DFT results

Calculations on aniline adsorbed on amorphous SiO2 with 4.1 OH per nm² (1.45 nm² cell) with transition-state theory on optB88-vdW//r²SCAN+rVV10 (remark: not checked against measurements; one patch of a glass that a learned potential made; the slab has a lower form) yield a Arrhenius activation energy of molecular desorption (250 °C) of 1.20 eV, a log10 of the rate constant of molecular desorption in s⁻¹ (150 °C) of 3.1, a log10 of the rate constant of molecular desorption in s⁻¹ (250 °C) of 5.8, a log10 of the rate constant of molecular desorption in s⁻¹ (350 °C) of 7.7 and a log10 of the rate constant of molecular desorption in s⁻¹ (450 °C) of 9.0.